compound  system  method  Ta–C distance (bond broken in the reaction) [angstrom]  Mayer bond order for the tantalum–carbon bond that undergoes cleavage in the reaction  H–Cl distance (bond broken in the reaction) [angstrom]  Mayer bond order for the hydrogen–chlorine bond that undergoes cleavage in the reaction  tantalum–chlorine distance for the bond that the reaction forms [angstrom]  MBO of the Ta–Cl bond that forms in the reaction
the reactant complex of the gas-phase protolysis TaH3Cp2 + HCl → TaH3CpCl + CpH  singlet  ωB97X-D3(BJ)  2.38  2.06  1.32  0.85  4.01  0.07